formula	symmetry	case	method	result
Hg2Be3SSe4	R3m	-	DFT-PBEsol	formation enthalpy -0.5 eV per atom
Pb3Rh5	Cmmm	-	DFT-PBEsol	N(E) within ~0.2 eV of E_F 0.608 states/eV per atom
Ta2K3SbO9	P-3m1	-	r2SCAN+D3(BJ)-ATM	formation enthalpy -2.6 eV per atom
Mo2Al3	C2/m	-	optB86b-vdW	N(E) within ~0.2 eV of E_F 0.658 states/eV per atom
AuSr2N	R-3m	-	mTASK	effective mass of electrons 0.27 mₑ
Ga2BP3	Imm2	same cell size and shape as Al2BP3	ωB97X	calculated lowest direct band-gap energy E_dir 6.700 eV
RhMgN	P4/mmm	-	optB86b-vdW	calculated band gap 0.0 eV
Hg4MgSe2Te3	R3m	-	DFT-PBEsol	volume 32 Å3/atom